DFT results

compound & symmetry & functional & orientationally averaged effective hole mass (harmonic average) [m0] \\
\hline
YLaAl2O6 & P21/c & r2SCAN meta-GGA & 1.585 \\